DFT results

HSE06 on r2SCAN geometries gives an O atom (bonded to 1 In, 1 Ga and 2 Zn; 3.52 Å from the defect) (the higher in coupling of 2 such) at interstitial H (charge +1; as a hydroxyl; nearest metals Ga at 2.4 Å, Ga at 2.5 Å, Zn at 2.8 Å, In at 3.4 Å and Zn at 3.5 Å) in a-InGaZnO (In:Ga:Zn = 1:3:6) (remark: such values missed their lab check; a learned potential made the glass) an oxygen-17 quadrupolar coupling C_Q of -2.09 MHz.
HSE06 on r2SCAN geometries gives a Ga atom (with a share of the trapped electrons; neighbours O at 1.82, 1.86 and 1.91 Å; nearest metal Ga at 2.43 Å; 1.27 Å from the defect) at an O vacancy (charge 0; the missing O was bonded to 1 In and 2 Ga; nearest metals Ga at 1.3 Å, Ga at 1.8 Å, In at 2.4 Å, Ga at 3.3 Å and Ga at 3.6 Å) in amorphous oxide of In and Ga in the atomic ratio 1:5 (remark: such values missed their lab check; a learned potential made the glass) a ⁷¹Ga quadrupolar coupling constant C_Q of -23.7 MHz and an electric field gradient asymmetry parameter of 0.24.
r2SCAN ΔSCF on r2SCAN+rVV10 geometries predicts that a C atom (in CO; bonded to O, and to 3 Co of the surface) of the adsorbed product of the step Mo(CO)6 → Mo(CO)5* + CO* on clean Co(0001) (adsorbate coverage of 1.19 per nm²) (remark: not checked against measurements; the product may have lower forms) has a C 1s core-level shift (work function of the adsorbate-free surface added) with respect to C bound to O and Mo in gaseous molybdenum hexacarbonyl of -3.15 eV, an initial-state part of the C 1s shift (relative to C bonded to O and Mo in gaseous hexacarbonylmolybdenum, after adding the adsorbate-free surface's work function) of -0.23 eV and a final-state (screening) part of the C 1s shift (relative to C bonded to O and Mo in gaseous hexacarbonylmolybdenum, after adding the adsorbate-free surface's work function) of -2.92 eV.
transition-state theory on HSE06-D3(BJ)//r2SCAN+rVV10 with a ωB97M-V cluster correction predicts that the reaction O-H* + O-BF2* → (O)2BF* + HF (later ligand exchange; following O-H* + BF3 → O-BF2* + HF; the grafted B is bonded to one O and one OH of the surface) on a-SiO2 surface with an areal OH density of 4.1 × 10¹⁴ cm⁻² (simulation box cross-sectional area: 1.45 nm2) (remark: r2SCAN+rVV10 missed its lab check on barriers; one patch of a glass that a learned potential made) has a log10 of the barrier-crossing rate constant (k in s⁻¹) at 100 °C of -1.3, a log10 of the barrier-crossing rate constant (k in s⁻¹) at 200 °C of 1.5, a log10 of the barrier-crossing rate constant (k in s⁻¹) at 300 °C of 3.4 and a log10 of the barrier-crossing rate constant (k in s⁻¹) at 400 °C of 4.7.
r2SCAN+rVV10 gives the band of the umbrella of SiH3 bonded to Ge (mixed with the umbrella of SiH3 bonded to Si; one mode per cell) at the reacting site after the step Si2H6(g) → SiH3* + SiH3* (at two bonded surface atoms (bare Si and bare Ge)) on H-terminated Si(110) (apart from the reaction site) (computational cell 1.3 nm² in area) (remark: the product may have lower forms) an ω_harm of 854 cm^-1 and a harmonic freq. (deuterated, H → D) of 631 cm^-1.
optB88-vdW//rev-vdW-DF2 gives Hf(NH2)F2* → HfF2* + NH2* on Hf/N-terminated HfN(100) (remark: the same calculation in rev-vdW-DF2 missed its lab check) an activation energy from the adsorbed reactant of 1.03 eV.
r²SCAN predicts that Cl diffusion along the Σ11 (113)[1-10] symmetric tilt grain boundary in bcc Mo (remark: this method missed its lab check) has an energy of substitutional Cl relative to the lowest-energy Cl configuration there of 0.45 eV and a ΔE of the Cl interstitial or interstitialcy vs. the most stable Cl configuration there of 0.00 eV.
r2SCAN+rVV10 gives a shorted capacitor of wurtzite Al0.67Sc0.33N (0001) between Mo(110) electrodes (8 cation planes thick, ordered alloy with zigzag chains of the rarer cation, bcc Mo strained to fit the film, abrupt single-domain model, with 1/3 N added for each outermost cation at its top interface, polarized toward the top interface, at the interface that the polarization points away from) (remark: not checked against measurements) a N_contacts/A for Sc(film)–Mo(electrode) of 15.7 per nm², a shortest distance from a film scandium atom to an electrode molybdenum atom of 2.75 angstrom and a mean interfacial bond length between film Sc and electrode Mo of 3.28 angstrom.